Calculated properties

PBE predicts that the (100) surface of AgLiS [Cmcm] (6.8 Å film) (remark: doubtful: it includes the strain energy of another functional's geometry) has a γ_surf of 0.36 J/m2.

PBEsol predicts that Zn₂NCl(010) [Pna2₁, No. 33] (10.9 Å film) has an ionization potential of 6.30 eV.

SevenNet-l3i5 (machine-learned potential) gives CoCuAl₃ [P3m1, No. 156] a heat of formation of -0.44 eV atom⁻¹.

PBE gives the (10-10) surface of Zr2CN [R-3m] (3.8 Å film) a density of states N(E) averaged over approximately EF ± 0.2 eV of 0.367 states/eV per atom.

PBEsol predicts that V substituting for Ta in a sheet of TaWS4 (1 in 6) has a work function Φ of 5.85 eV.

PBE gives the (11-20) surface of InGaAlAs3 [P3m1] (8.3 Å film) a computed minimum direct band gap of 1.154 eV.

PBEsol gives Al₄HfZrC₅ [R3m, No. 160] a density of states N(E) averaged over approximately EF ± 0.4 eV of 0.165 states/eV per atom.

PET-OMAD-S (machine-learned potential) gives TiW3 [Cmmm] a cell volume per atom of 15.7 A^3/atom.

PBE gives Pd-site In in LaPdCu₄ [R3m, No. 160] (1 in 4) (remark: doubtful: it includes the strain energy of another functional's geometry) an energy of substitution of 1.18 eV.

PBEsol gives a thin (110)-oriented layer of ZnSe (about 12 Å thick, with Te for the outermost Se) an average nearest-neighbor distance of 2.432 Å, a vertical height h between the lowest and highest atoms of 10.85 Å and a separation between a replacement atom and the closest atom in the rest of the thin film of 2.529 Å.

r²SCAN predicts that a neutral Bi monovacancy in NaBiF₆ [Fm3̄m, No. 225] (32-atom cell) has a computed occupied-unoccupied gap of 0.072 eV.

r2SCAN+D3(BJ) gives a freestanding sheet of TiS₃ [P2₁/m, No. 11] (1 layer) an E_vac − E_CBM of 5.05 eV.

r²SCAN gives InGa₂PAs₂(100) [Imm2, No. 44] (4.1 Å film) an ionization potential of 5.53 eV.

r2SCAN+D3(BJ) gives Ge₃N₄ [I4̄3d, No. 220] a mean electronic dielectric constant ε∞ of 5.347.

PET-MAD-S 1.6+D3(BJ) (machine-learned potential) gives Al₄AsP₃ [P4̄3m, No. 215] a cell volume per atom of 20.8 A^3/atom.

PBE predicts that AgAlSSe [Cc, No. 9] has a cell volume per atom of 23.4 A^3/atom.